{"compound": "Ti6C3SO", "space_group": "C2", "method": "SCAN+rVV10", "remark": "doubtful: it includes the strain energy of another functional's geometry", "energy relative to the composition-weighted average of Ti6C3O2 and Ti6C3S2 in their C2/m forms [meV/atom]": 60.52}